[r2SCAN+rVV10 on rev-vdW-DF2 geometries] bare Ta(110), ordered monolayer of the carboxylic acid C13H23F3O2 (R-COOH → RCOO* + ½ H2, R = 12,12,12-trifluorododecyl), 3.26 molecules per nm², 1 per cell (remark: not checked against measurements; a carboxylate has bent over, and binds through its carbon too): SAM formation energy per molecule vs the unfunctionalized surface and gas-phase precursor (negative if exothermic) = -5.13 eV
[r2SCAN molecular dynamics] (-111) facet of monoclinic HfO2, bare before replacement of O by 2 Cl at 3.1 nm⁻², recoil ejection of Hf from the surface, kick along the outward normal to the Hf atom, which has 4 Hf-O and 2 Hf-Cl bonds to the surface and lies 2.33 Å below the highest atom, 1.31 nm² cell at 0 K, one trajectory after a recoil of 21.91 eV, the departing fragment being the kicked atoms with any ligands that hung on them, less any that have broken away (remark: may be off, as the trajectory didn't conserve energy well): rise of the departing fragment at 123.71 fs = 3.50 angstrom, rise of the departing fragment at 193.58 fs = 4.00 angstrom, rise of the departing fragment at 243.68 fs = 4.52 angstrom, rise of the departing fragment at 284.27 fs = 5.00 angstrom, rise of the departing fragment at 380.06 fs = 5.50 angstrom
[HSE06-D3(BJ)//r2SCAN+rVV10] bare Si0.5Ge0.5(100) with buckled dimers (p(2×2)), etch step CHF3(g) → CHF2 (on 1 Ge) + F (on 1 Si) (CHF3 breaking its C-F bond), cell area 1.22 nm² (remark: not checked against measurements; one random arrangement of the alloy): energy change on adsorption of the intact reactant (negative if bound) = -0.22 eV, reaction energy from separated reactants to product = -2.02 eV
[r2SCAN meta-GGA] Ti substituting for Co at the coincidence interface of Si-terminated CoSi2(111) with Si-terminated 3C-SiC(111), substituting for Co 0.8 Å from the interface plane, one solute atom per 1.10 nm², matched at 9:13 surface cells, rotated by 13.9°, SiC strained by 1.5% and 1.5% (remark: not checked against measurements; an idealized interface, with no sites tried inside the SiC; may depend strongly on the coverage; the solute relaxes over 1 Å off that site): segregation energy from its most stable form, off the lattice sites beside an empty Co site, in bulk CoSi2 (negative if bound) = -0.55 eV
[rev-vdW-DF2] reaction Co(acac)3* → Co(CH3C(O)CHC(CH2)O)(acac)2* + H* on Co/Si-terminated CoSi(100) precovered with 10.2 H per nm², 1.56 nm² cell, acac: acetylacetonate (remark: this method missed its lab check on clean surfaces' barriers; it binds differently on the clean surface): ΔEa,app (covered − clean), with gas-phase reference states = 1.82 eV
[optB88-vdW//rev-vdW-DF2] BH3(a) → BH2(a) + H(a) on the Ir(211) surface with a preadsorbed boron density of 3.7 atoms/nm², supercell area of 1.09 nm² (remark: the same calculation in rev-vdW-DF2 missed its lab check on clean surfaces' barriers; a bond is so stretched that an adsorbate may be little more than its pieces; an adsorbed state may be short-lived; no saddle was found on the path; the top lies below the separated reactants or products): E_max(proposed path) − E(adsorbed reactant) = 0.10 eV
[LAK on r2SCAN geometries] amorphous InGaZnO4 (cooled at 3 K/ps), Zn atom (bonded to 4 O; 3.84 Å from the defect) at an O vacancy with one H 2.2 Å away (charge -1; as H on metal; the missing O was bonded to 2 Ga and 1 Zn; the metals nearest to the vacant site are Ga at 1.6 Å, Ga at 1.6 Å, Zn at 2.1 Å, Ga at 3.2 Å and Zn at 3.4 Å) (remark: such values missed their lab check; a learned potential made the glass; metals trap two of the electrons, and in HSE06 such forms are almost never as stable as charge +1): ⁶⁷Zn quadrupole coupling C_Q (eQV_zz/h) = -22.5 MHz
[HSE06-D3//r2SCAN+rVV10] MeOH adsorbed on bare 4H-SiC(11-20), adsorbed without dissociation, 0.93/nm² (remark: the same calculation in r2SCAN+rVV10 missed its lab check; at best metastable, as a reacted form is lower in r2SCAN+rVV10): adsorption energy, defined as E(adsorbate/surface) − E(surface) − E(free adsorbate) = -1.78 eV